Simulation summary

[PET-MAD-S 1.6 (machine-learned potential)] GaSb (gallium antimonide) (#166), -1% [0001] uniaxial strain: strain energy Es = 0.820 meV per atom, uniaxial stress (tension positive) = -0.889 GPa